## cubic NaBaSrO6Cl (F-43m, cubic)
DFT-PBEsol results
remark: doubtful
hole eff. mass (directional harmonic avg.): 1.671 m_0

## tetragonal LaLuAl2O6 (I-42m, tetragonal)
RPBE+D3 results
hole eff. mass (directional harmonic avg.): 1.120 m_0

## orthorhombic Cs2Pd2PtS4 (Fmmm, orthorhombic)
DFT-PBEsol results
remark: doubtful
hole eff. mass (directional harmonic avg.): 3.293 m_0

## monoclinic NaLiNb2Br12 (Pc, monoclinic)
r2SCAN+D3(BJ)-ATM+SOC results
hole eff. mass (directional harmonic avg.): 1.285 m_0

## 1T-SnSe2 (P-3m1), sheet, 1 layer
PBE+D3(BJ) results
hole eff. mass (directional harmonic avg.): 0.363 m_0

## monoclinic HfSn2S6 (C2/m, monoclinic), 2D form, 2 monolayers
DFT (r2SCAN) results
hole eff. mass (directional harmonic avg.): 0.407 m_0

## rhombohedral ScGaO3 (R32, rhombohedral)
DFT-PBEsol results
remark: doubtful
hole eff. mass (directional harmonic avg.): 1.394 m_0

## monoclinic WMo3Te5Se3 (Pm, monoclinic)
r2SCAN+rVV10 results
hole eff. mass (directional harmonic avg.): 1.443 m_0